Computed values

r2SCAN predicts that Al migration along the Σ9 (221)[1-10] symmetrical tilt grain boundary in fcc Cu (remark: this method missed its lab check) has a migration barrier of the Al_Cu–V_Cu complex in the [1-10] direction of 0.52 eV, a migration barrier of the Al_Cu–V_Cu complex in the [11-4] direction of 0.52 eV, a barrier to aluminum migration by an interstitial or interstitialcy mechanism along [1-10] of 0.40 eV and a barrier to aluminum migration by an interstitial or interstitialcy mechanism along [11-4] of 0.61 eV.